Compound; Space group; System; Functional; avg. transverse strain εT [%]
CoAg₂Cu; R3m; uniaxial [0001] strain of -3%; GGA-PBE; 0.804